DFT results

At the DFT (r2SCAN) level, the CrTa2O6(100) surface in #136 (outermost layer 3 O, subsurface CrTa2, from the bulk band edges) shows an ionization potential (IP) of 4.98 eV.
According to r2SCAN+rVV10, the (011) surface of SrLaBi2S6 in P21/c (ending in S over S and Bi, from the bulk band edges) has an ionization potential (IP) of 5.09 eV.
At the hybrid DFT (HSE06) level, the K3Ta2AsS11(010) surface in #9 (outermost layer S, subsurface 2 K, from the bulk band edges) shows an ionization potential (IP) of 5.42 eV.
According to r2SCAN+U, the (010) surface of Ca2MnWO6 in P21/c (ending in O over O, from the bulk band edges) has an ionization potential (IP) of 5.50 eV.
At the hybrid DFT (HSE06) level, the BaTi6O13(001) surface in #2 (outermost layer BaO, subsurface 3 O, from the bulk band edges) shows an ionization potential (IP) of 7.48 eV.
At the hybrid DFT (HSE06) level, the (011) face of jimboite (Mn3(BO3)2) (outermost layer O, subsurface MnO, from the bulk band edges) shows an ionization potential (IP) of 5.80 eV.
According to DFT (r2SCAN), the wurtz-stannite Cu2ZnSiS4(230) surface (outermost layer half a plane of Cu2ZnSiS4, subsurface Cu2ZnSiS4, from the bulk band edges) has an ionization potential (IP) of 5.17 eV.
At the DFT (r2SCAN) level, the Ag2O3(111) surface in #43 (outermost layer O, subsurface AgO, from the bulk band edges) shows an ionization potential (IP) of 7.16 eV.